## Sc3Ru2Ir (space group P-3m1)
r2SCAN meta-GGA results
D(EF) with spin-orbit interaction: 0.48 per eV per atom
E_coh (SOC): 5.88 eV atom⁻¹

## ThSiH (space group Cmcm)
r2SCAN meta-GGA results
D(EF) with spin-orbit interaction: 0.41 per eV per atom